Computed values

DD-r²SCAN run on alpha-quartz silicon(IV) oxide, defect pair of O-site C and the Li interstitial, μ_tot(q = +2) = 1 μB, μ_tot(q = +1) = 2 μB, q = +1 in a metastable atomic configuration (remark: one charge is never the lowest (negative U); the pair isn't bound at some charges; such values missed their lab check) finished: Franck–Condon energy EFC in final charge state +2, from the ground-state geometry of initial charge state +1 = 2.11 eV, Franck–Condon energy EFC in final charge state +1, from the ground-state geometry of initial charge state +2 = 3.83 eV